Simulation summary

PBEsol+DMFT gives Zr2Ti2Cr3N7 (R3m) a largest long-lived d-shell local moment in the paramagnetic state of 2.585 μ_B and an instantaneous d-shell moment (maximum over sites) of 2.889 μ_B.